First-principles data

Fe (I4/mmm), point defect In_Fe, 1 in 36; DFT (PBEsol) (remark: doubtful); average nearest-neighbor distance at the 12-coordinate dopant site 2.577 Å
Mg2SeI2, point defect Te_Se in a sheet, 1 in 7; r2SCAN+rVV10 (remark: doubtful: it includes the strain energy of another functional's geometry); substitution energy 0.97 eV